Task: estimate the MACE-MPA-0 (machine-learned potential) result for tetragonal VTaGe in P4/nmm.
Answer: lowest optical-branch frequency at the BZ center (negative for an imaginary mode) 74.39 cm⁻¹